Calculations on Cd5HgS4Se2 (space group C2) with r2SCAN+D3(BJ) yield a transverse speed of sound in a polycrystal of 1.726 km/s and an elastic Debye temperature of 200.2 K.
Calculations on orthorhombic IrCoGe₂ (space group Pmn2₁) with PET-OMat-S (machine-learned potential) yield a transverse speed of sound in a polycrystal of 2.408 km/s and an elastic Debye temperature of 326.7 K.
With PET-OMAD-S (machine-learned potential), we obtain for tetragonal In₅ZnHf₂Li₄ (space group I4/mmm) a transverse speed of sound in a polycrystal of 1.771 km/s and an elastic Debye temperature of 222.9 K.
Calculations on monoclinic Sr₂Ba₄Te₃S₃ (space group Cm) with PET-OMat-S (machine-learned potential) yield a transverse speed of sound in a polycrystal of 2.108 km/s and an elastic Debye temperature of 209.3 K.
With GGA-PBEsol, we obtain for CdSnGeZnO4 (space group Pm) a transverse speed of sound in a polycrystal of 2.247 km/s and an elastic Debye temperature of 308.5 K.
With GGA-PBEsol, we obtain for monoclinic SnAl₂ZnN₄ (space group Pm) a transverse speed of sound in a polycrystal of 4.099 km/s and an elastic Debye temperature of 595.8 K.
With PET-OMAD-S (machine-learned potential), we obtain for monoclinic GaAlRbCsS₄ (space group C2) a transverse speed of sound in a polycrystal of 1.560 km/s and an elastic Debye temperature of 168.4 K.
Calculations on triclinic Hg₄Mg₂Te₃Se₃ (space group P1) with PET-OMat-S (machine-learned potential) yield a transverse speed of sound in a polycrystal of 1.451 km/s and an elastic Debye temperature of 151.7 K.
With GGA-PBEsol, we obtain for triclinic Zn₄Se₃SF₄ (space group P1) a transverse speed of sound in a polycrystal of 1.520 km/s and an elastic Debye temperature of 183.1 K.
With GGA-PBEsol, we obtain for ZrCuAl (space group P-6m2) a transverse speed of sound in a polycrystal of 3.051 km/s and an elastic Debye temperature of 398.3 K.
With GGA-PBEsol, we obtain for monoclinic Ca₂O₂Br₂Cl (space group Cm) a transverse speed of sound in a polycrystal of 1.929 km/s and an elastic Debye temperature of 229.1 K.
With r²SCAN, we obtain for AgSbO2 (space group Pnma) a transverse speed of sound in a polycrystal of 1.356 km/s and an elastic Debye temperature of 174.5 K.
With PET-OMAD-S (machine-learned potential), we obtain for LiSc3Pd4 (space group Im-3m) a transverse speed of sound in a polycrystal of 2.000 km/s and an elastic Debye temperature of 264.0 K.
Calculations on K4Na3LiS2Se2 (space group Fmm2) with PET-OMAD-S (machine-learned potential) yield a transverse speed of sound in a polycrystal of 2.340 km/s and an elastic Debye temperature of 261.8 K.
With PET-OMat-S (machine-learned potential), we obtain for monoclinic Zn₃Mg₂S₂SeTe₂ (space group Cm) a transverse speed of sound in a polycrystal of 2.307 km/s and an elastic Debye temperature of 259.8 K.
With GGA-PBEsol, we obtain for orthorhombic CuPtMo₂ (space group Pmm2) a transverse speed of sound in a polycrystal of 2.546 km/s and an elastic Debye temperature of 352.1 K.
With PET-OMat-S (machine-learned potential), we obtain for monoclinic ordered Hf₀.₅Ti₀.₅Fe₅ (space group C2/m) a transverse speed of sound in a polycrystal of 2.714 km/s and an elastic Debye temperature of 391.2 K.
Calculations on triclinic WSc₂Y₄O₁₂ (space group P1) with GGA-PBEsol yield a transverse speed of sound in a polycrystal of 3.491 km/s and an elastic Debye temperature of 498.9 K.
Calculations on Cu2In2Te3S (space group C2) with r²SCAN yield a transverse speed of sound in a polycrystal of 2.000 km/s and an elastic Debye temperature of 220.0 K.
With GGA-PBEsol, we obtain for KTlInNbTe4 (space group I222) a transverse speed of sound in a polycrystal of 0.949 km/s and an elastic Debye temperature of 97.92 K.
With optB88-vdW, we obtain for cubic Zn₂TlKF₆ (space group Fm3̄m) a transverse speed of sound in a polycrystal of 2.516 km/s and an elastic Debye temperature of 346.0 K.
With GGA-PBEsol, we obtain for monoclinic Cd₃LiRbO₄ (space group Cm) a transverse speed of sound in a polycrystal of 2.102 km/s and an elastic Debye temperature of 283.1 K.
With GGA-PBEsol, we obtain for tetragonal Al₃Co₄Ge (space group P4/mmm) a transverse speed of sound in a polycrystal of 3.577 km/s and an elastic Debye temperature of 528.4 K.
With GGA-PBEsol, we obtain for orthorhombic IrPTe (space group Pca2₁) a transverse speed of sound in a polycrystal of 3.172 km/s and an elastic Debye temperature of 397.4 K.